First-principles data

## an O vacancy with added S near the interface of amorphous Al2O3 on amorphous InGaZnO4, 0.6 Å into the amorphous Al2O3 from interface 1
DFT (r2SCAN) results
remark: one site in one model; a metastable level in HSE06; the passivant doesn't stay bonded at the defect; includes a wider rearrangement of the stack; its depth differs with its charge; the same calculation in HSE06 missed its lab check
thermodynamic transition level ε(+4/+3) relative to the valence band maximum of amorphous InGaZnO4: 1.49 eV

## N on O's site with added F near the interface of amorphous SiO2 on amorphous InGaZnO4 (model 2), distance from interface 1 into the amorphous InGaZnO4: 3.5 Å
HISS results
remark: one site in one model; a metastable level in HSE06; the glass itself may hold the carrier; includes a wider rearrangement of the stack; the same calculation in HSE06 missed its lab check
thermodynamic transition level ε(+1/0) relative to the valence band maximum of amorphous InGaZnO4: 3.37 eV
thermodynamic transition level ε(0/-1) relative to the valence band maximum of amorphous InGaZnO4: 2.97 eV

## H interstitial near the amorphous HfO2/amorphous InGaZnO4 interface, 5.4 Å from interface 2 in a-InGaZnO4, bonded to 1 O for q = +1 and to 1 O for q = -1
DFT (r2SCAN) results
remark: one site in one model; one charge is only metastable; the H stays a proton, with its electrons on the stack's own atoms; its depth differs with its charge; the same calculation in HSE06 missed its lab check
thermodynamic transition level ε(+1/0) relative to the valence band maximum of amorphous InGaZnO4: 3.30 eV